DFT results

At the r²SCAN+rVV10 level, orthorhombic SnGd₂Se₅ in No. 55 (remark: the magnetic order is undecided) shows a net magnetic moment μ of 0.00 μ_B/atom.
According to r²SCAN, monoclinic Zn₂Ge₂As₃P in No. 5 has a net magnetic moment μ of 0.00 μ_B/atom.
According to HSE06+D3, orthorhombic ScSbS₃ in No. 62 has an average volume per atom of 21.7 Å³/atom.
According to anisotropic Eliashberg theory in r²SCAN, hexagonal Ru₃NdB₂ in No. 191 has an anisotropic Migdal–Eliashberg critical temperature T_c (r²SCAN, SOC-corrected where applicable) of 4.1 K.
At the r²SCAN+DMFT at 600 K with no U on the anions level, orthorhombic Ni₇Sr₃N₄ in No. 71 shows a DMFT optical spectral weight below 0.5 eV relative to band theory of 95 %, a T_vis of a 10 nm metal film from DMFT of 57 %, a solar absorptance α_s of a planar surface (DMFT) of 59.3 %, a DMFT absorption coefficient at 5000 nm of 21.0 per μm, a DMFT reflectance at 5000 nm of 73 % and an energy gap of the paramagnetic phase in the DMFT optical-response calculation of 0.0 eV.
At the r²SCAN level, the (10-14) surface of BaGaGe in P63/mmc shows an E_vac − E_F of 3.11 eV.
At the Boltzmann equation in the hybrid HSE06, with Li's mass set to 108 level, chalcopyrite lithium gallium telluride (temperature: 300, mass of: Li, mass: 108.0) shows a HSE06 Boltzmann-transport mean phonon thermal conductivity at room temperature with mass substitution on one element of 2.73 W/(m K), a lattice thermal conductivity along the most conductive direction at room temperature from the Boltzmann transport equation (HSE06, atomic mass of one element changed) of 3.11 W/(m K), a HSE06 Boltzmann-transport lattice thermal conductivity κ_l along the poorest-conducting direction at room temperature after mass substitution on one element of 2.55 W/(m K), a ratio of maximum to minimum directional lattice thermal conductivity at room temperature from the Boltzmann transport equation with HSE06 and a modified atomic mass for one element of 1.22, an average κ_L without isotope scattering at room temperature (HSE06 BTE, one element's mass modified) of 2.79 W/(m K) and a HSE06-BTE average phonon linewidth normalized by frequency at room temperature with mass substitution on one element of 1.80 %.
At the HSE06 level, rhombohedral Ga₂Sr₃O₆ in No. 148 shows a calculated E_g of 4.46 eV.
According to r²SCAN, the (10-2) monoclinic Ta₃LuO₉ surface in No. 11 has an ionisation energy of 7.21 eV.
According to r²SCAN, Ruddlesden-Popper ZrBa₂O₄ in No. 139 has a D_calc of 6.02 g/cm^3, an energy relative to competing phases of -9 meV per atom and a cohesive energy E_c of 6.40 eV per atom.
At the r²SCAN level, orthorhombic Co₅Fe₂Ge in No. 55 shows a maximum magnetic moment on an individual atom of 3.01 μB, a μ_0M_s of 1.76 T, an abs(P(E_F)) of 47 % and an energy change from FM to the most stable non-FM ordering of 146 meV per magnetic atom.
At the r²SCANh level, orthorhombic Ba(ClO₃)₂ (barium chlorate) in No. 43 shows a ΔE_f of -0.85 eV per atom. Experimentally, Ba(ClO3)2 (phase not stated) has a formation enthalpy of -181.7 kcal/mol, or -0.8755 eV/atom (298 K).
At the Boltzmann equation in r²SCAN level, Li3La7Fe2O16 in Cm shows a mean ratio of phonon line width to phonon frequency at room temperature (DFT-BTE, r2SCAN) of 14.30 %.
At the r²SCAN level, monoclinic AlGa₂InO₆ in No. 8 shows a K_0 of 168 GPa.
According to Boltzmann equation in r²SCAN+rVV10, with Mg's mass set to 87.6, trigonal Al₂Mg₂S₅ in No. 164 (temperature: 300, mass of: Mg, mass: 87.6) has a coherence fraction κ_C/(κ_P + κ_C) at room temperature from r2SCAN BTE calculations with one element's mass modified of 1.72 %, a four-phonon contribution to the total scattering rate of heat-carrying phonons at room temperature with one element's mass modified (BTE, r2SCAN) of 6.9 %, a mean free path above which phonons carry half of the heat at room temperature (Boltzmann transport equation, r²SCAN, altered mass for one element) of 30.5 nm, an a-axis lattice thermal conductivity κ_lat at room temperature with mass substitution on one element (r2SCAN, phonon BTE) of 10.86 W/(m K), a r2SCAN lattice thermal conductivity κ_lat in the b direction at room temperature from the Boltzmann transport equation with one element's mass altered of 10.86 W/(m K) and a phonon thermal conductivity in the c direction at room temperature from the BTE with r2SCAN force constants and one element assigned a different mass of 1.33 W/(m K).
At the r²SCAN level, trigonal CsP₃O₈ in No. 147 shows a rigidity modulus of 42 GPa and a Young's modulus of 98 GPa.